Computed values

Compound & Symmetry & Case & Functional & Remark & Result \\
\hline
aqueous cleavage of the Ge-H bond of GeH(GeH3)2-H (a cluster model of germanium) by F⁻ with NH4⁺ & - & adduct-free direct pathway, 1 M etchant as a preformed complex, 3 added explicit waters & ωB97M-V/SMD//B3LYP-D4 & this method missed its lab check; the change with temperature is unreliable; ωB97M-V's barriers for Ge and SiGe are far above those from measured etch rates & Gibbs energy barrier at 80 °C (largest rise from the reactants or any minimum reached first) 157.9 kJ/mol; log10 of the Eyring rate per bond in s⁻¹ (80 °C, 1 mol/L of preassociated etchant) -10.5 \\
surface reaction CCHCHCC_ads → CHCHC_ads + C2_ads over Ru(10$\bar{1}$5) & - & - & optB88-vdW//rev-vdW-DF2 & the same calculation in rev-vdW-DF2 missed its lab check & activation barrier from the adsorbed reactant 0.94 eV \\
alpha-quartz silicon(IV) oxide & P3$_{2}$21, #154 & $\mathrm{N_{O}}$–$\mathrm{N_{O}}$ center, spin-1/2 center with charge +1 and roughly C1 symmetry & DD-PBE0 on HSE06 geometries & - & net spin on all the N atoms 0.93 electrons; net spin on all the O atoms 0.05 electrons; net spin on all the Si atoms 0.02 electrons \\
isolated neutral Cr–Os atom pair & - & lowest-energy electronic solution found & scalar-relativistic r2SCAN & - & highest occupied orbital energy (1.3 Å apart) -3.55 eV; highest occupied orbital energy (1.4 Å apart) -3.65 eV; highest occupied orbital energy (1.5 Å apart) -3.76 eV; highest occupied orbital energy (1.6 Å apart) -3.52 eV; highest occupied orbital energy (1.8 Å apart) -3.97 eV; highest occupied orbital energy (2 Å apart) -3.97 eV \\
isolated neutral K–Mn atom pair & - & lowest-energy state found, separate α and β spatial orbitals & scalar-relativistic r2SCAN & - & expectation value of S² (0.2 Å apart) 0.00; expectation value of S² (0.25 Å apart) 0.00; expectation value of S² (0.3 Å apart) 0.00; expectation value of S² (0.35 Å apart) 0.00; expectation value of S² (0.4 Å apart) 0.00; expectation value of S² (0.45 Å apart) 0.00 \\
B-ditantalum pentoxide & - & $\mathrm{Ti_{i}}$ & DD-RSH-CAM & - & distance from the Ti atom to its nearest neighbour, O (charge +4) 1.84 Å; distance from the Ti atom to its nearest neighbour, O (charge +3) 1.91 Å; distance from the Ti atom to its nearest neighbour, O (charge +2) 2.00 Å; distance from the Ti atom to its nearest neighbour, O (charge +1) 2.01 Å; distance from the Ti atom to its nearest neighbour, O (charge 0) 2.03 Å \\
gaseous 2,2,2-trifluoroethanol (CF3CH2OH) & - & C atom (bonded to 2 H, O and C), free gas-phase molecule & HSE06 ΔSCF on r2SCAN+rVV10 geometries & - & core-level C 1s binding energy (from the vacuum level, calibrated to one measured line) 293.64 eV; core-level C 1s binding-energy shift (relative to C bonded to 4 H in gaseous CH4) 2.80 eV \\
10-cation-layer free-standing (110) slab of NaCl-type MgO (Fm-3m) & - & 2×2 cell, with 1 × (3 O replaced by 2 N) on each face per 50 Å² cell & r2SCAN+rVV10 & not checked against measurements & change from the bulk in the spacing between cation layers 1 and 2 (counted from the surface, mean of both faces) -3.0 %; change from the bulk in the spacing between cation layers 2 and 3 (counted from the surface, mean of both faces) -2.4 %; change from the bulk in the spacing between cation layers 3 and 4 (counted from the surface, mean of both faces) 1.5 %; change from the bulk in the spacing between cation layers 4 and 5 (counted from the surface, mean of both faces) -0.7 %; change from the bulk in the spacing between cation layers 5 and 6 (counted from the surface, mean of both faces) 0.6 % \\
free-standing ZrO$_{2}$ slab (parent phase: polar orthorhombic Pca21, orientation: (011), cation layers: 12) & - & without surface passivation, polar axis along [001], surfaces designated by the film's polarization as cut & r2SCAN+rVV10 & this method missed its lab check; the film left that phase as it relaxed, and what it became depends on the search & change from the bulk in the spacing between cation layers 7 and 8 (counted from the polarization's positive face) -23.6 %; change from the bulk in the spacing between cation layers 8 and 9 (counted from the polarization's positive face) 30.8 %; change from the bulk in the spacing between cation layers 9 and 10 (counted from the polarization's positive face) -26.9 %; change from the bulk in the spacing between cation layers 10 and 11 (counted from the polarization's positive face) 39.0 %; change from the bulk in the spacing between cation layers 11 and 12 (counted from the polarization's positive face) -36.5 % \\
SiC & P63mc & slip by 1/3[-12-10] on (10-10), between atomic planes 0.89 Å apart, between its closer planes & LDA on r2SCAN geometries & not checked against measurements & unstable stacking fault energy (relaxed only along the normal) 4424 mJ/m² \\
Hf$_{0.5}$Zr$_{0.5}$O$_{2}$ (polar orthorhombic Pca2₁) doped with Zn on 6.25% of the cation sublattice and charge-balanced by vacancies on 3.12% of O sites & - & stress-free, single Hf$_{15}$Zr$_{15}$Zn$_{2}$O$_{62}$ special quasirandom structure, collective polarization reversal through the Pbcm intermediate with oxygen crossing the cation planes & LDA & not checked against measurements & switching barrier 157.5 meV per formula unit; energy of the reversed state relative to the start, with the dopants left in place 23.3 meV per formula unit; spontaneous polarization (half the charge switched along c) 69.8 μC/cm² \\
polar Pca2₁ phase of ZrO$_{2}$ with 12.5 cat.% La and F on 6.25% of anion sites & - & stress-free, single Zr$_{28}$La$_{4}$O$_{60}$F$_{4}$ special quasirandom structure, collective polarization reversal through the Pbcm intermediate with oxygen crossing the cation planes & r2SCAN+rVV10 & not checked against measurements & switching barrier 130.6 meV per formula unit; energy of the reversed state relative to the start, with the dopants left in place 15.0 meV per formula unit; spontaneous polarization (half the charge switched along c) 66.1 μC/cm² \\
isolated neutral Li–Pb atom pair & - & most stable electronic state found, E = 0 for the dissociated atoms & scalar-relativistic r2SCAN & not checked against measurements; lacks spin-orbit coupling, which matters here & interaction energy (0.7 Å apart) 157.5 eV; interaction energy (0.8 Å apart) 100.0 eV; interaction energy (0.9 Å apart) 64.33 eV; interaction energy (1 Å apart) 42.10 eV; interaction energy (1.1 Å apart) 28.08 eV; interaction energy (1.2 Å apart) 19.06 eV \\
cubic Si (elemental silicon) & Fd$\bar{3}$m, #227 & stretched along [100] with all other stress components relaxed to a constant 2 GPa hydrostatic tension, stress and strain in excess of their hydrostatic values & RPBE & - & true tensile stress (at 1% tensile strain) 1.21 GPa; true tensile stress (at 2.5% tensile strain) 3.04 GPa; true tensile stress (at 5% tensile strain) 6.13 GPa; true tensile stress (at 7.5% tensile strain) 9.22 GPa; true tensile stress (at 10% tensile strain) 12.2 GPa; true tensile stress (at 12.5% tensile strain) 15.1 GPa \\
amorphous Ga-Zn oxide (Ga:Zn = 1:2) & - & Zn atom (neighbours O at 1.92, 2.00, 2.02 and 2.04 Å; nearest metal Zn at 2.74 Å; 2.19 Å from the defect) at an O vacancy (charge +1; the missing O was bonded to 1 Ga and 3 Zn; nearest metals Zn at 1.6 Å, Zn at 1.9 Å, Zn at 2.2 Å, Ga at 3.2 Å and Zn at 3.2 Å) & r²SCAN & not checked against measurements; a learned potential made the glass; the isotropic part lacks core polarization; this form is never the stable one in HSE06 & isotropic ⁶⁷Zn hyperfine coupling 16.9 MHz; principal ⁶⁷Zn hyperfine value (smallest in size) 12.7 MHz; principal ⁶⁷Zn hyperfine value (middle in size) 15.3 MHz; principal ⁶⁷Zn hyperfine value (largest in size) 22.7 MHz \\
As-site-doped GaAs (F-43m) with 8.1×10²⁰ O atoms per cm³ (3.7% of that sublattice) & - & periodically repeated neutral dopants, lattice constants fixed at the undoped r2SCAN values, no SOC & r²SCAN & not checked against measurements; its carriers are neither clearly free nor bound & shift of the valence band edge on doping (aligned at the host's cores) -0.074 eV; spectral weight kept by the valence band edge 91 %; share of the valence band edge on O 1.0 % \\